First-principles data

r2SCAN+rVV10 predicts that KAlSn5 (space group P1) has a net spin moment of 0.00 Bohr magnetons per atom.
r2SCAN+D4 gives NbZnSi (space group Cmcm) a theoretical density of 6.74 g/cm^3, an energy above the lowest-energy combination of other phases of 156 meV/atom and a Fermi-level density of states of 0.65 per eV per atom.
phonons at Γ and the response to a field (r2SCAN+rVV10) predicts that Pb2SeS (space group R-3m) (temperature: 900, bands: hse06, carriers: electrons, doping: 19) has an ε_static as supplied to AMSET of 206.3 and an effective polar optical phonon energy ħω_po of 23 meV.
r2SCAN+U predicts that Rb3NiO3 (space group P21/c) has a calculated band gap of 1.62 eV.